First-principles data

PBEsol+DMFT at 600 K with a fixed double counting, paramagnetic run on CuRu₆Ta₅ (space group No. 71) finished: paramagnet's gap by DMFT = 0.0 eV, mass enhancement by DMFT = 1.10, electronic heat capacity coefficient γ by DMFT, per formula unit = 17.4 mJ/(mol K²), instantaneous local moment by DMFT = 1.49 μB, lasting local moment by DMFT = 0.11 μB
G0W0@r2SCAN, before the exciton run on SrTe₂ (space group No. 140) finished: calculated band gap by G0W0, before the exciton = 1.33 eV
PBEsol+DMFT at 600 K with a fixed double counting, paramagnetic run on L12 Fe3Ga (space group Pm-3m) finished: paramagnet's gap by DMFT = 0.0 eV, largest instantaneous local moment along one axis by DMFT = 2.31 μB, paramagnet's largest lasting local moment along one axis by DMFT = 1.75 μB
DFT-r2SCAN run on MAX-phase GaV₂C finished: volume = 11.8 Å³/atom
AFQMC on the volume (with the RPA's size correction and r2SCAN's curve) run on CsSbO₂ (space group No. 15) finished: volume by AFQMC = 23.10 Å³ per atom
diffusion Monte Carlo on cohesion (with LDA's fixed nodes, against r2SCAN) run on rock-salt BaO (space group No. 225) finished: correction by diffusion Monte Carlo to the cohesive energy = -0.16 eV per atom
r2SCAN+rVV10 run on ThTl₂Te₃ (space group No. 12) finished: bulk modulus = 31 GPa
derived from diffusion Monte Carlo on cohesion (with LDA's fixed nodes) and from the RPA on formation and cohesion (on r2SCAN's orbitals) run on B1 MgO finished: shortfall of the RPA's cohesive energy = 0.16 eV per atom